Simulation summary

| Formula | System | Functional | Remark | Result |
|---|---|---|---|---|
| reaction Al(MeCp)I2* → Al(MeCp)I* + I* on Al-terminated D023-ZrAl3(110) | - | harmonic transition-state theory on rev-vdW-DF2 | this method missed its lab check on barriers | log10 of the rate constant of the forward reaction in s⁻¹ at 200 °C 11.5; log10 of the rate constant of the forward reaction in s⁻¹ at 300 °C 11.7; log10 of the rate constant of the forward reaction in s⁻¹ at 400 °C 11.9; lg(k_rev/s⁻¹) at 300 °C, site-normalised, unit coverages 8.4; common logarithm of the reaction probability per molecule striking the surface from the gas at 300 °C 0.0 |
| amorphous In-Zn-O with In:Zn = 1:1 | Zn atom (bonded to 6 O; 3.74 Å from the defect) at an O vacancy with one H 2.3 Å away (charge -1; as H on metal; the missing O was bonded to 1 In and 3 Zn; the metals nearest to the vacant site are In at 1.9 Å, Zn at 2.0 Å, Zn at 2.2 Å, Zn at 2.2 Å and In at 3.0 Å) | HSE06 on r2SCAN geometries | such values missed their lab check; a learned potential made the glass; it may ionize in a larger cell; metals trap two of the electrons, and in HSE06 such forms are almost never as stable as charge +1 | ⁶⁷Zn quadrupolar coupling constant C_Q 10.8 MHz |
| monoclinic HfO2 | Sc on the Hf site next to C on the O site (Sc_Hf–C_O), charge +1, spin 1, on the O site with 3 Hf at a mean 2.08 Å, about C1 symmetry, nucleus: O with 3 Hf at 2.05 to 2.12 Å, 2.74 Å from the atom with the most spin | r2SCAN on HSE06 geometries | the ground state is unsure | local spin population from Voronoi analysis 0.052 electrons |
| amorphous 3:1:1 indium-gallium-zinc oxide | O atom (bonded to 2 In and 2 Zn at 1.94 to 2.40 Å), defect-free quenched configuration #8 | r2SCAN with semicore states | such values missed their lab check; a learned potential made the glass | C_Q(¹⁷O) 2.96 MHz |
| reaction Al(acac)Cl* → AlCl* + acac* on Al/Cu-terminated η2-CuAl(001) (axes b < c < a) | acac: acetylacetonate | harmonic transition-state theory on optB88-vdW//rev-vdW-DF2 | the same calculation in rev-vdW-DF2 missed its lab check on barriers | log10 of the rate constant of the forward reaction in s⁻¹ at 200 °C -3.3; log10 of the rate constant of the forward reaction in s⁻¹ at 300 °C 0.0; log10 of the rate constant of the forward reaction in s⁻¹ at 400 °C 2.3; lg(k_rev/s⁻¹) at 300 °C, site-normalised, unit coverages 8.3 |
| the third transition state in the aqueous cleavage of the Si-N bond of SiF3-NHSiH3 (a cluster model of silicon nitride) by acid hydrolysis with H3O⁺ | 1 further explicit water, etchant at 1 mol/L, associative path; at this point: Si-N breaks and 2 H transfers | ωB97M-V/SMD//B3LYP-D4 | - | Wiberg bond index of the Si–N bond to the leaving group 0.07; IAO-derived charge of the silicon center 2.14 e; IAO charge on the leaving N -1.02 e |
| SiHI2 on Si-terminated NbSi2(10-12) with 3.9 preadsorbed N(CH3)2 per nm² | periodic surface cell of 1.53 square nanometres | rev-vdW-DF2 | the surface itself rearranges; a bond is so stretched that an adsorbate may be little more than its pieces; the layer rearranges into a higher form than its reference, and a lower one may exist; an adsorbed state may be short-lived | shortest I–Si bond length between adsorbate and surface 2.59 Å; shortest I–Nb bond length between adsorbate and surface 3.01 Å; shortest Si(adsorbate)–Si(surface) bond length 2.38 Å; shortest Si–Nb bond length between adsorbate and surface 2.51 Å; shortest H–Nb bond length between adsorbate and surface 2.00 Å; Si-H bond length of the adsorbed species 1.76 Å |
| wurtzite AlN with Sr on 25% of the cation sites and Ge on 25% of the cation sites | stress-free, one quasi-random Al24Sr12Ge12N48 cell, single domain | LDA | not checked against measurements | piezoelectric constant e33 0.93 C/m2; piezoelectric constant e31 -0.40 C/m2; piezoelectric constant e15 -0.29 C/m2; thin-film piezoelectric stress constant e31,f (clamped) -0.73 C/m2 |
| single Al atom adsorbed at an A-type, square-microfaceted step of Ir(111) | - | RPBE | the same calculation in r2SCAN+rVV10 missed its lab check on barriers | terrace hopping barrier, upper terrace 0.222 eV; diffusion barrier for hopping along the lower step edge 0.794 eV; step-descent barrier by hopping, from the upper step edge 0.175 eV; ES barrier for descent by hopping, E_saddle(step) − E_saddle(terrace) -0.015 eV; step-down diffusion barrier via atomic exchange, relative to the upper-edge site 0.521 eV; Ehrlich-Schwoebel (ES) barrier, exchange mechanism, as descent saddle minus terrace saddle 0.331 eV |
| Ge | In-vacancy complex (V_Ge–In_Ge), at the measured lattice, charge -1, atom: In with 6 Ge at 2.83 to 2.88 Å, part of the defect | HSE06 ΔSCF on r2SCAN geometries | such values missed their lab check, which had only other elements; the ground state's spin is unsure; one k-point can split like atoms by about 0.3 eV | ΔEB(In 3d) relative to In_Ge (q = -1) 0.46 eV |
| amorphous InGaZnO4 with 6.9 OH per nm² | N atom (in C12H33N4Zr; bonded to 2 C and Zr; one of 2 alike) of reacted Zr(NEtMe)4 (turned into C12H33N4Zr (with H from the slab, on Ga and O)), coverage 0.43 per nm² | HSE06 ΔSCF on r2SCAN+rVV10 geometries | its lab check passed, but had no case like this; one small patch, and a learned potential made the glass; the surface is metastable, as it has a lower form; other products may be lower | N 1s binding energy (referenced to the vacuum level of the adsorbate-free surface, calibrated to one measured line) 401.89 eV |
| reaction Ru(acac)2(CO)2* → Ru(acac)2(CO)* + CO* on Al-terminated RuAl(100) precovered with 1.9 acac per nm² | 1.61 nm² cell, acac: acetylacetonate | optB88-vdW//rev-vdW-DF2 | the same calculation in rev-vdW-DF2 missed its lab check on clean surfaces' barriers; an adsorbed state may be short-lived | activation energy from the adsorbed reactant 1.27 eV |